Calculated properties

| crystal | space group | system | functional | remark | result |
|---|---|---|---|---|---|
| Be + Ge system (two neutral atoms in free space) | - | energies in the center-of-mass system, classical scattering by the repulsive branch of the lowest state identified | scalar-relativistic Hartree-Fock | not checked against measurements | momentum-transfer cross section at 100 eV 1.96 Å²; momentum-transfer cross section at 300 eV 1.01 Å²; momentum-transfer cross section at 1000 eV 0.425 Å²; momentum-transfer cross section at 3000 eV 0.164 Å² |
| BN | F-43m | C on B's site, in its lowest form at each charge | DD-r²SCAN | not checked against measurements | (+/-) level relative to the valence band maximum 5.64 eV; rate of change with pressure of E_T − E_V for the (+1/-1) level 15 meV/GPa; d[E_C − ε(+1/-1)]/dP -11 meV/GPa |
| monoclinic HfO2 | - | complex formed by a S-on-O substitution and a vacant O site, charge +2, on the O site with 3 Hf at 2.04 to 2.14 Å, atom: S with 4 Hf at 2.43 to 2.71 Å and 6 O at 2.64 to 3.13 Å, part of the defect | r2SCAN | - | net Bader charge on S in the ground state -1.17 e |
| Pca21-phase HfO2 in which Ce fills adjacent cation planes normal to a in turn, on 12.5% of the cation sites | - | unstressed Hf28Ce4O64 supercell, single-domain, long axis labelled 1, positive 3 along the polarization relative to the fluorite parent phase | HSE06 | not checked against measurements | second-order elastic constant C11 350 GPa; second-order elastic constant C22 401 GPa; second-order elastic constant C33 389 GPa; second-order elastic constant C23 131 GPa; second-order elastic constant C13 105 GPa; second-order elastic constant C12 142 GPa |
| pseudomorphic Hf film on TiN(111), with the next N layer fully replaced by O | - | 2 ML | r²SCAN+rVV10 | an idealized termination | work function 4.59 eV; shortest interfacial bond length to substrate O 2.29 Å; magnitude of the Hirshfeld spin population N↑ − N↓ per atom in the top layer 0.58 μB; surface d-band center vs. E_F, top layer 1.79 eV |
| amorphous SiO2 surface with OH at an areal density of 4.1 nm⁻² | - | C atom (in C5H13O2Si; bonded to 3 H and C) of the adsorbed product of the step O-H* + Si(nPr)(OMe)3 → O-Si(nPr)(OMe)2* + MeOH, adsorbed at a surface density of 0.69 × 10¹⁴ per cm² | r²SCAN+rVV10 | one small patch, and a learned potential made the glass; the surface is metastable, as it has a lower form; the product may have lower forms | bonded C–H distance 1.09 Å; C–C bond length 1.52 Å; height above the topmost non-hydrogen atom of the adsorbate-free surface 3.7 Å |
| gas-phase reaction Co(MeCp)2 + HF → Co(MeCp)F + MeCpH | - | - | ωB97M-V//PBE0-D3(BJ) | not checked against measurements; unsure, as CCSD(T) disagrees; a ground state's spin is unsure | heat of reaction at 298 K (ΔH, negative if exothermic) 53.5 kJ mol⁻¹; reaction free energy at 298 K and 1 bar 32 kJ mol⁻¹; reaction free energy at 500 K and 1 bar 19 kJ mol⁻¹; reaction free energy at 700 K and 1 bar 7 kJ mol⁻¹ |
| H2* → 2 H* on Si-precovered Mo(321) (16.2 Si/nm²) | - | slab cell with a surface area of 1.11 nm² | r²SCAN+rVV10//rev-vdW-DF2 | not checked against measurements | reaction energy relative to isolated adsorbed species, without coadsorbate interactions -0.53 eV |
| Pd2Si | P-62m, No. 189 | O atoms randomly occupying interstitial sites, concentration of 12.2 per 100 host sites, no thermal vibrations, isotropic average | PBEsol + Kubo-Greenwood | not checked against measurements; from only two cells; part may come from the host's own distortion; the lattice partly rebuilt itself on relaxing; a cell changed shape, which a film might not allow | ρ_0 194 uOhm cm; specific residual resistivity of the defects ρ_0/c 16 μΩ cm per % of sites |
| 4H-SiC | P63mc | As on Si's site next to a vacancy of Si, 4H polytype, charge -1, spin 1, on the quasi-cubic site of Si and the quasi-cubic site of Si, about C1 symmetry, nucleus: Si with 4 C at 1.83 to 1.90 Å, 1.83 Å from the atom with the most spin, the higher in isotropic coupling's size of 2 such | DD-PBE0 on HSE06 geometries | the isotropic part lacks core polarization | isotropic ²⁹Si hyperfine parameter A_iso 15.1 MHz; silicon-29 dipolar hyperfine coupling constant (A∥ − A_iso)/2 0.14 MHz |
| one magnesium atom on an unsupported, defect-free monolayer of InSe | - | at the energy maximum along the penetration reaction coordinate | r²SCAN+rVV10 | - | distance from the sheet's mid-plane 0.08 Å; Bader effective charge of Mg, positive for electron loss 1.46 e; site-projected moment of Mg (Hirshfeld scheme) 0.00 μB; total spin moment M_tot 0 μB; r_min(Mg–Se) 2.53 Å; r_min(Mg–In) 2.69 Å |
| GaN | - | Ni at an interstitial site, charge +2, spin 1, about C3v symmetry, nucleus: N with 4 Ga at 2.01 to 2.06 Å and 1 Ni at 2.08 Å, 2.08 Å from the atom with the most spin, mean of 3 alike | r²SCAN on HSE06 geometries | in a test radical the isotropic part was over 25% off the all-electron value | isotropic hyperfine parameter A_iso of ¹⁴N 10.0 MHz; nitrogen-14 anisotropic hyperfine parameter (A∥ − a)/2 2.20 MHz |
| CH2N(CH2)CHC(CH2)O(a) → CH2NCHC(CH2)O(a) + CH2(a) on the copper (111) surface | - | - | harmonic transition-state theory on rev-vdW-DF2 | this method missed its lab check on barriers | log₁₀ of the forward rate constant k_f (s⁻¹) at 200 °C -0.5; log₁₀ of the forward rate constant k_f (s⁻¹) at 300 °C 2.1; log₁₀ of the forward rate constant k_f (s⁻¹) at 400 °C 3.9; log10 k_b (s⁻¹ per site, unit coverages) at 300 °C 5.4 |
| gas-phase reaction HfCp2Cl2 + SiH3OSiOSiH3 → Hf(SiCl(OSiH3)2)Cp2Cl | - | second reactant: a molecular model of a twofold Si, which is a silylene; surface modeled: silica | ωB97M-V//ωB97X-D3(BJ) | not checked against measurements | heat of reaction ΔH at 298 K -101.0 kJ mol⁻¹; molar Gibbs energy change on reaction at 100 °C and a pressure of 1 bar -26.9 kJ mol⁻¹; molar Gibbs energy change on reaction at 200 °C and a pressure of 1 bar -5.8 kJ mol⁻¹; molar Gibbs energy change on reaction at 300 °C and a pressure of 1 bar 15.5 kJ mol⁻¹; molar Gibbs energy change on reaction at 400 °C and a pressure of 1 bar 36.7 kJ mol⁻¹ |
| a bilayer of GaSe-type In2SSe (S-In-In-Se from the bottom) on InSe in AbbA BccB stacking | - | sites lettered from the bottom, anions in capitals, strained to a common lattice | HSE06 on r²SCAN+rVV10 geometries | not checked against measurements | energy of the top of the valence band measured from the vacuum level on the upper side, at 0.15 of the distance from Γ to K -6.152 eV; layer-projected weight of the valence band maximum (VBM) on layer 1 from the bottom 61 %; layer-projected weight of the valence band maximum (VBM) on layer 2 from the bottom 39 %; E_C(Γ) − E_vac,top -4.243 eV; CBM weight on layer 1 from the bottom 21 %; CBM weight on layer 2 from the bottom 79 % |
| Si | - | substitutional Ge impurity, neutral point defects, number density 1·10²⁰ cm⁻³ | r²SCAN + T-matrix and Boltzmann transport | this method missed its lab check | avg. phonon-defect scattering rate (ΔIFC only, f = 1 THz) 0.00020 ns⁻¹; avg. phonon-defect scattering rate (ΔIFC only, f = 1.5 THz) 0.0012 ns⁻¹; avg. phonon-defect scattering rate (ΔIFC only, f = 2 THz) 0.0051 ns⁻¹; avg. phonon-defect scattering rate (ΔIFC only, f = 3 THz) 0.060 ns⁻¹; avg. phonon-defect scattering rate (ΔIFC only, f = 4 THz) 0.86 ns⁻¹; avg. phonon-defect scattering rate (ΔIFC only, f = 6 THz) 1.4 ns⁻¹ |
| gas-phase reaction MnCl(CO)5 → Mn(CO)5 + Cl | - | - | PBE0-D3(BJ) | - | BDE_298 298.1 kJ mol⁻¹; reaction entropy at a temperature of 298 K and a pressure of 1 bar 138 J/(mol K) |
| Tl2PdSe2 | Pbam | r2SCAN structure, axes c < a < b | PBEsol | without dispersion, so weakly bound layers or chains may lie too far apart; it has a gap, or nearly one, in some functional, so may be no metal | ρ₀λ product along a (constant mean free path approximation) 179 ×10⁻¹⁶ Ω m²; ρλ along the b axis at constant λ 101 ×10⁻¹⁶ Ω m²; product of bulk resistivity and electron mean free path for current along c, with constant mean free path 128 ×10⁻¹⁶ Ω m²; ρ_0λ from the directionally averaged conductivity in the constant-mean-free-path approximation 129 ×10⁻¹⁶ Ω m² |
| aqueous [Zn(NH2OH)(H2O)5]²⁺ ion | - | octahedral, singlet, ligand bound by 1 amine N, protonated at O on N; ligand, in any protonation state: hydroxylamine | ωB97M-V/SMD//B3LYP-D4 with no outer waters | a structure keeps a stray imaginary mode | highest occupied orbital eigenvalue ε_H -11.294 eV; LUMO level (possibly a diffuse orbital) 0.426 eV; ΔE_solv (continuum model) -867.9 kJ mol⁻¹; dipole moment about the center of mass 1.39 D |
| a regular Ga-O bond near the interface of amorphous HfO2 on amorphous InGaZn4O7 | - | 2.1 Å into the amorphous InGaZn4O7 from interface 1, total charge 0, reaction: Ga-O + H2 → Ga-H + H-O | r²SCAN+rVV10 | one path at one site in one model; not checked against measurements | relative energy of the initial state (zero: separated neutral site and H2 gas molecule) 0.98 eV; energy of the transition state with respect to the neutral site plus free H2 1.23 eV |
| the gas-phase dissociation CHFClI → CFClI + H | - | - | CCSD(T)//ωB97X-D3(BJ) | not checked against measurements | bond strength (BDE, 0 K) 4.06 eV |
| gaseous AlH3(NEtMe2)⁺ | - | doublet, cation of: (ethyldimethylamine)trihydridoaluminium (DMEAA) | ωB97X-D3(BJ) | - | largest ∠H–Al–N 115 degrees |
| CF4 on F-terminated wurtzite ZnO(10-10), 11.9 F per nm² | - | molecular adsorption, coverage 0.75 nm⁻² | rev-vdW-DF2//r²SCAN+rVV10 | not checked against measurements; the surface is metastable, as it has a lower form | E_slab+ads − E_slab − E_ads,free -0.19 eV |
| bixbyite In2O3 | - | Cr-on-In substitution, C2-symmetric In site, charge +1, 2 unpaired electrons, no free-carrier scattering, 1e20 defects/cm³ | r²SCAN + T-matrix and Boltzmann transport | this method missed its lab check on dopants that give free carriers; the defect's scattering is probably a little low; leaves out scattering by the defect's spin or reorientation | κ_lat at 300 K with the defect modeled as a pure force-constant perturbation 12.7 W m-1 K-1 |
| Ru(0001) with one hcp-bound O atom per four top-layer Ru atoms (2×2 periodicity) | - | C atom (in C2H5; bonded to 2 H and C, and to 2 Ru of the surface) of reacted RuCpEt(CO)2 (split into C7H5O2Ru (on Ru) and C2H5 (on Ru)), adsorbed at a surface density of 0.99 × 10¹⁴ per cm² | r²SCAN ΔSCF on r²SCAN+rVV10 geometries | its lab check passed, but had no case like this; other products may be lower | C 1s BE (vs. E_F, one-point calibration to experiment) 283.68 eV |
| fragmentation of adsorbed CH2NCH into CH2N and CH adspecies on Si-terminated t-WSi2(112) | - | - | harmonic transition-state theory on r²SCAN+rVV10//rev-vdW-DF2 | the same calculation in rev-vdW-DF2 missed its lab check on barriers; the barrier may be too low, as DFT didn't follow the whole path | log₁₀ of the forward rate constant k_f (s⁻¹) at 200 °C -2.3; log₁₀ of the forward rate constant k_f (s⁻¹) at 300 °C 0.4; log₁₀ of the forward rate constant k_f (s⁻¹) at 400 °C 2.3 |
| ZnInGaO4 | R3m | Hf on In's site, ordered model, charge +1, no free-carrier scattering, 1e20 defects/cm³, averaged over directions | HSE06 (partly with r²SCAN force constants) + T-matrix and Boltzmann transport | the same calculation in r2SCAN missed its lab check on dopants that give free carriers; the defect's scattering is probably a little low; the real, disordered material conducts heat much less well | κ_lat(200 K) 38.1 W m-1 K-1; κ_lat(400 K) 16.4 W m-1 K-1; κ_lat(600 K) 10.5 W m-1 K-1 |
| La-substituted rutile TiO2 (8-f.u. supercell, 2 La_Ti, 1 oxygen vacancy) | - | lowest-energy config. found, film: (001), biaxial strain: -2%, SG P1, axes: ideal rutile with a ≤ b | PBEsol on r²SCAN+rVV10 geometries | not checked against measurements; the rutile cell is partly reconstructed | average oxygen Born charge along a -2.44 e; avg. O Born effective charge (BEC, bb component) -2.51 e; avg. O Born effective charge (BEC, cc component) -2.80 e |
| ceria (CeO2) | Fm-3m | Sc on Ce's site | r2SCAN | this charge state isn't settled | d_min(Sc–O), q = +3 2.06 Å; Sc displacement from the ideal lattice site, charge state +3 0.44 Å |
| gaseous FeCpCl⁺ | - | quartet, cation of: chloro(cyclopentadienyl)iron | ωB97X-D3(BJ) | a ground state's spin is unsure | E_ZPE 2.270 eV |
| SnCl4 adsorbed on bare NiSi(010), in the setting Pnma, whose b is the shortest axis | - | coverage 0.89 per nm², intact | r²SCAN+rVV10 | partly dissociated, with a bond stretched by over 18%; the thin slab distorts; the surface is metastable, as it has a lower form; at best metastable, as a reacted form is lower in r2SCAN+rVV10 | shortest interfacial Sn-Si bond, adsorbate Sn to substrate Si 2.74 Å; shortest interfacial Cl-Ni bond, adsorbate Cl to substrate Ni 2.33 Å; shortest interfacial Cl-Si bond, adsorbate Cl to substrate Si 2.20 Å; maximum change in Sn–Cl bond length upon adsorption 0.502 Å |
| the gas-phase reaction WF4 → WF3 + F | - | - | a collision-limit estimate on r²SCAN-D4//PBE0-D3(BJ) | not checked against measurements | upper bound on log10(k∞/s⁻¹) at 200 °C -40.3; upper bound on log10(k∞/s⁻¹) at 300 °C -30.2; upper bound on log10(k∞/s⁻¹) at 400 °C -23.1 |